DFT results

formula & space group & case & theory & remark & result & experimental value \\
\hline
rhombohedral Sn2CdMgO6 & R3, #146 & Sb incorporated on the Sn sublattice (Sb_Sn) (site 1 of 2), site fraction 1/8 & DFT (PBE) & - & calculated largest gap near EF 1.536 eV; calculated E_LUMO − E_HOMO 0.000 eV & - \\
monoclinic Pt2GeSi & Pm, #6 & Al incorporated on the Si sublattice (Al_Si) (next to 2 Ge and 6 Pt), doped with 25% aluminum & DFT (PBEsol) & - & a-axis lattice constant 5.627 Å; cell length b 7.334 Å; lattice constant c 6.034 Å; avg. dopant–NN distance (8 neighbors) 2.668 Å; relative variation of the volume per atom 0.109 % & - \\
Ge3Si2C & P3m1 & neutral C vacancy, 24-atom cell & optB88-vdW & - & average DOS within approximately ±0.4 eV of the Fermi level 0.195 states/eV per atom & - \\
monoclinic WNbS4 & Cm, #8 & freestanding sheet, 1L & PBE+D3(BJ) & - & average DOS within approximately ±0.2 eV of the Fermi level 0.475 states/eV per atom & - \\
orthorhombic Sn4Cu3Au & Cmce, #64 & - & DFT (PBEsol) & - & incompressibility 90 GPa & - \\
m-HfO2(010) surface & - & slab thickness = 10.3 Å & DFT (PBE) & - & E_vac − E_CBM 1.87 eV & HfO2 (phase not stated): electron affinity 2.7 eV \\
triclinic GaBAl10N12 & P1, #1 & - & PBEsol+D3 & doubtful: it includes the strain energy of another functional's geometry & E_mix (ref. GaAl5N6 and BAl5N6, both Cm) -1.426 meV per atom & - \\
rhombohedral CuAu6(11-20) surface & R-3m, #166 & slab thickness = 4.4 Å & DFT (PBEsol) & doubtful: it includes the strain energy of another functional's geometry & surface energy γ 1.61 J m⁻² & - \\
monoclinic ZrO2(010) surface & - & slab thickness = 5.2 Å & HSE06@PBE & - & E_vac − E_CBM 1.39 eV & ZrO2 (phase not stated): electron affinity 2.4 eV \\
trigonal Zn2SSe & P3m1, #156 & - & LAK & - & calculated largest gap near EF 2.242 eV; calculated E_LUMO − E_HOMO 2.242 eV & - \\
orthorhombic InScYN3(010) surface & Imm2, #44 & slab thickness = 9.5 Å & DFT (PBE) & - & ionization potential 3.88 eV & - \\
cubic Cs4IBr3 & Im-3m, #229 & - & MS2 & - & E_mix (ref. CsBr and CsI, both Pm-3m) 13.98 meV per atom & - \\
Ag(111) surface & - & slab thickness = 16.4 Å & PBE+D3 & doubtful: it includes the strain energy of another functional's geometry & surface energy γ 1.38 J m⁻² & Ag (Fm-3m): mean surface energy 1.13 J/m² (solid-vapor) \\
L12 PtFe3(111) surface & - & slab thickness = 4.2 Å & DFT (PBEsol) & - & surface energy γ 2.23 J m⁻² & - \\
monoclinic GaAlAg2As2I2(100) surface & C2, #5 & slab thickness = 12.3 Å & HSE06@PBE & - & calculated band gap Eg 1.60 eV & - \\
trigonal MoTiS2Se2 & P3m1, #156 & neutral missing S atom (v_S) (site 2 of 4), 36-atom host supercell, chemical potentials taken from the elemental phases & DFT-LDA & doubtful: it includes the strain energy of another functional's geometry & E_f 3.79 eV & - \\